{"formula": "Cd2Al2Se5", "sg": "P-3m1", "xc": "SevenNet-l3i5+D3(BJ) (machine-learned potential)", "volume [Å³/atom]": 24.3}
{"formula": "Pt5Cd", "sg": "P4/mmm, tetragonal", "xc": "optB88-vdW", "volume [Å³/atom]": 16.3}
{"formula": "PtAu2Zn", "sg": "Cmm2, orthorhombic", "xc": "HISS", "volume [Å³/atom]": 15.9}
{"formula": "AuCuAg", "sg": "P3m1, trigonal", "xc": "MACE-MPA-0 (machine-learned potential)", "volume [Å³/atom]": 16.4}